How well do first-principles methods describe eulytine-type Bi4Ge3O12?

Grüneisen parameter at 300 K
- calculated, r²SCAN: 0.57
- experiment: 1.18 (298 K)